{"formula": "adsorbate-free W (110) facet", "case": "C atom (bonded to 3 H and C; one of 4 alike) of intact adsorbed Hf(NEtMe)4, coverage 0.67 per nm²", "xc": "r²SCAN on r²SCAN+rVV10 geometries", "remark": "the hole is probably overscreened in this small cell; a charge-transfer final state, so the main line may lie higher", "final-state partial charge on C from Bader analysis, including the charge of the core hole [e]": -1.09, "increase in the adsorbate's Bader electron population with the core hole (an overestimate of the charge transfer)": 0.55}
{"formula": "amorphous Ta2O5 with 4.7 OH per nm²", "case": "C atom (in C3H7AlO; bonded to 3 H and C; 0.7 Å above the adsorbate-free surface's top heavy atom) of the adsorbed product of the step O-H* + O-AlMe(OiPr)* → (O)2Al(OiPr)* + CH4 (earlier: AlMe2(OiPr) monomer binds at O-H and loses Me as CH4), coverage 0.79 per nm²", "xc": "r²SCAN on r²SCAN+rVV10 geometries", "remark": "one small patch, and a learned potential made the glass; the surface is metastable, as it has a lower form; the product may have lower forms", "Bader charge on C in the ground state [e]": 0.01, "final-state partial charge on C from Bader analysis, including the charge of the core hole [e]": -1.09, "increase in the adsorbate's Bader electron population with the core hole (an overestimate of the charge transfer)": 0.07}